With BEEF-vdW, we obtain for Ta2VSnSe8 (P3m1) (under uniaxial strain of -3% in the [11-20] direction) a density of states within about 0.4 eV of the Fermi level of 0.475 states/eV per atom, a spin polarisation near the Fermi level of 30.72 % and a largest spin moment on one atom of 1.297 μB. Calculations on LaYSi2O7 (C2/c) (ordered C2 structure with 33% unlike-atom pairs) with SevenNet-l3i5 (machine-learned potential) yield a shear modulus (Hill average) of 43.98 GPa, a Young's modulus (Hill average) of 118.3 GPa, a highest zone-centre vibration of the computed cell of 1028 cm⁻¹, an energy relative to the C2 order with 100% unlike pairs of 17.42 meV/atom, a Poisson's ratio (Hill average) of 0.345 and a longitudinal speed of sound in a polycrystal of 6.644 km/s. Calculations on Rb2LiI3Br6 (C2/m) with rSCAN (remark: doubtful: it includes the strain energy of another functional's geometry) yield a formation energy of -1.06 eV per atom. With PBEsol+DMFT, we obtain for TaW4MoN6 (P3m1) a largest lasting moment of a d shell in the paramagnet of 0.180 μB, a largest instantaneous moment of a d shell of 1.763 μB and a mass enhancement of the quasiparticles of 1.032. With HSE06+D3(BJ), we obtain for TiNb3S4Se4 (P3m1) (at 6 GPa) a net magnetic moment of 0.22 μB per atom. Calculations on TiPtAu (I4mm) with SevenNet-0 (machine-learned potential) yield a lowest optical phonon at the zone centre (negative if imaginary) of 68.97 cm⁻¹. With SevenNet-l3i5 (machine-learned potential), we obtain for BaLaTi2O6 (P4/mmm) a shear modulus (Hill average) of 81.24 GPa, a Young's modulus (Hill average) of 208.7 GPa, an elastic constant C11 of 263.0 GPa, an elastic constant C12 of 112.5 GPa, an elastic constant C13 of 104.8 GPa and an elastic constant C33 of 283.1 GPa. With DFT (r2SCAN), we obtain for ordered InP0.5As0.25Sb0.25 (Pmm2) a theoretical band gap of 0.16 eV. Calculations on CdSnSTe (R3m) with DFT (PBEsol) yield a volume of 25.2 Å³ per atom. With hybrid DFT (HSE06), we obtain for Ag7AuAl2Sb (Cm) a theoretical band gap of 0.00 eV. Calculations on Ba3Bi2 (R-3c) with DFT (PBEsol) (remark: without LO-TO splitting) yield a highest zone-center phonon frequency of 102 cm⁻¹. Calculations on HfNAt (Pmmn) with r²SCAN+D3(BJ) yield a mean electron effective mass of 0.40 electron masses.